Calculations on tetragonal FeO4Y (#141) (evaluated at temperature T = 300 K) with r2SCAN+U yield a lattice contribution to the thermal conductivity of 8.0 W m⁻¹ K⁻¹, an isotope-pure lattice thermal conductivity (LTC) of 8.0 W m⁻¹ K⁻¹, a lattice thermal conductivity κL for 100 nm grains of 5.9 W m⁻¹ K⁻¹, a lattice thermal diffusivity αL of 3.3 mm²/s, a volumetric heat capacity at constant volume of 2.43 MJ/(m³ K) and a heat-capacity-weighted anharmonic linewidth-to-frequency ratio in percent of 2.0.